{"formula": "Cs4RhO4", "sg": "C2/m, monoclinic", "xc": "r²SCAN", "mean Rh-site bond distance (CN = 4) [Å]": 1.919}